Simulation summary

crystal & case & theory & remark & result \\
\hline
beta-Si$_3$N$_4$ & scandium on the silicon site, net spin 1 μB at charge 0 and 0 μB at charge -1 & HISS & this method missed its lab check & (−1/0) thermodynamic transition level above the valence band edge 1.01 eV; (−1/0) thermodynamic transition level below the conduction band edge 5.62 eV \\
α-Al$_2$O$_3$ & bismuth on the aluminum site, in its lowest form at each charge & DFT-r2SCAN & not checked against measurements & (0/+1) thermodynamic transition level above the valence band edge 2.06 eV; pressure coefficient of the (+1/0) transition level relative to the valence band maximum 12 meV/GPa; pressure coefficient of E$_C$ − ε(+1/0) 38 meV/GPa \\